We ran DFT (LDA) on N replacing O (site 2 of 4) in Ti$_2$ZrHfO$_8$ in Cmm2 (1 in every 16 substituted) and found that its substitution energy is 5.62 eV.
We ran PET-OMat-S (machine-learned potential) on Bi substituting for Se (site 1 of 2) in SnPtS2Se2 in P3m1 (1 in 8) (remark: doubtful: it includes the strain energy of another functional's geometry) and found that its substitution energy is 1.30 eV.
When Ga replacing Si (site 2 of 3) in GeSi$_3$O$_8$ in Pmmm (1 in every 12 substituted) is calculated with SevenNet-0 (machine-learned potential), the substitution energy is 3.75 eV.
We ran DFT-PBEsol on Pb replacing Ga (site 1 of 3) in Ga$_3$InN$_4$ in P3m1 (1 in every 12 substituted) and found that its substitution energy is 3.61 eV.